Computed values

Within DFT (PBE), the (10-10) surface of TaN (P-62m) (15.1 Å film) is found to have a mean nearest-neighbor separation of 2.047 Å, a geometric slab thickness excluding atomic radii of 13.56 Å and a shortest interatomic distance d_min of 1.925 Å.
The (11-20) surface of HgZnSe2 (P3m1) (8.3 Å film) was studied in hybrid DFT (HSE06), where its ionization energy equals 6.18 eV.
A neutral N monovacancy (V(N)) (site 1 of 6) in InGaAl4N6 (P3m1) (36-atom cell) was studied in LAK, where its highest spin moment of any atom equals 0.096 μB.
P on the Se site (P(Se)) (site 4 of 5) in a sheet of Sn3SSe5 (1 in 15) was studied in DFT (r2SCAN) (remark: doubtful: the moment doesn't fit the electron count, so bands are partly filled on this k-mesh), where its net μ_spin per cell equals 0.778 μB and its highest spin moment of any atom equals 0.173 μB.